DFT results

The band of the Si-O stretch of OH bonded to Hf and Si (one mode per cell) at the reacting site after the step Hf-O-H* + SiH3(NiPr2) → Hf-O-SiH3* + HNiPr2 (earlier: HfCl4 binds at O-H and loses Cl as HCl, then H2O replaces the grafted group's Cl with OH, releasing HCl (three times)) on α-cristobalite SiO<sub>2</sub>(101) with a single-silanol density of 4.9 nm⁻² (A<sub>cell</sub> = 1.6 nm²) was studied in r2SCAN+rVV10 (remark: such values missed their lab check in r2SCAN+rVV10; the product may have lower forms), where its harmonic frequency ω equals 852 cm-1 and its harmonic wavenumber with deuterium substituted for hydrogen equals 858 cm-1.

Within PBEsol, the band of the antisymmetric C-H stretch of CH2 bonded to C and three Mo (one mode per cell) at the reacting site before the step Et* → CH2=CH2* + H* (earlier: Et is adsorbed alone) on bare Mo(110) (1.1 nm² cell) (remark: such values missed their lab check in r2SCAN+rVV10) is found to have a harmonic frequency ω of 2538 cm-1.

The band of the bend of GeH bonded to three Si (2 modes per cell) at the reacting site before the step Cl* + H* → HCl(g) (at two top atoms that face each other across a trough (Ge-Cl and Ge-H)) on otherwise H-covered Si(110) (1.3 nm² cell) was studied in rev-vdW-DF2, where its intensity-weighted band center in the harmonic approximation equals 558 cm-1.

The band of the C-H stretch of CH3 bonded to N (the lower in wavenumber of 2 such; 4 modes per cell) at the reacting site after the step SiMe2(NMe2)2 → SiMe2(NMe2)* + NMe2* on clean (0001) face of α-phase Al<sub>2</sub>O<sub>3</sub> (A<sub>cell</sub> = 1.4 nm²) was studied in rev-vdW-DF2 (remark: such values missed their lab check in r2SCAN+rVV10; other bonds also changed, which the equation doesn't show; the product may have lower forms), where its intensity-weighted band center in the harmonic approximation equals 2796 cm-1.

The band of the Si-O stretch of OH bonded to Si (3 modes per cell) at the reacting site before the step O-H* + HfCl4 → O-HfCl3* + HCl on β-Si3N4(0001) with 6.0 OH and 6.0 NH per nm² (1.5 nm² cell) was studied in r2SCAN+rVV10 (remark: such values missed their lab check in r2SCAN+rVV10), where its intensity-weighted band center in the harmonic approximation equals 911 cm-1 and its harmonic wavenumber with deuterium substituted for hydrogen equals 897 cm-1.

Within rev-vdW-DF2, the band of the skeletal bend at C bonded to Ni and O (mixed with the skeletal bend at Ni bonded to three C and three Ru; 2 modes per cell) at the reacting site after the step Ni(CO)4 → Ni(CO)3* + CO* on uncovered (0001) face of ruthenium (A<sub>cell</sub> = 1.0 nm²) (remark: such values missed their lab check in r2SCAN+rVV10; the product may have lower forms) is found to have an intensity-weighted band center in the harmonic approximation of 359 cm-1.

The band of the O-H stretch of hydrogen-bonded OH bonded to two Hf (one mode per cell) at the reacting site before the step OH* + MeSO3H → O3SMe* + H2O on hydroxylated m-HfO<sub>2</sub>(-111) with 2.3 terminal and 2.3 bridging OH groups per nm² (A<sub>cell</sub> = 1.3 nm²) was studied in PBEsol (remark: such values missed their lab check in r2SCAN+rVV10), where its harmonic frequency ω equals 2687 cm-1.

The band of the rock of CH2 bonded to C and N (mixed with the rock of CH3 bonded to C; the lower in wavenumber of 2 such; 2 modes per cell) at the reacting site before the step O-H* + O-SiH2(NEt2)* → (O)2SiH2* + HNEt2 (earlier: SiH2(NEt2)2 binds at O-H and loses NEt2 as HNEt2) on amorphous InGaZnO<sub>4</sub> with 6.9 OH/nm² (A<sub>cell</sub> = 1.2 nm²) was studied in r2SCAN+rVV10 (remark: such values missed their lab check in r2SCAN+rVV10; one small patch, and a learned potential made the glass), where its intensity-weighted band center in the harmonic approximation equals 801 cm-1 and its harmonic wavenumber with deuterium substituted for hydrogen equals 595 cm-1.